Task: estimate the DFT (PBEsol) result for O diffusion along the Σ5 (001) twist grain boundary in fcc Cu (remark: the same calculation in r2SCAN missed its lab check).
Answer: O_i migration barrier, [310] direction 0.26 eV and O_i migration barrier, [-130] direction 0.25 eV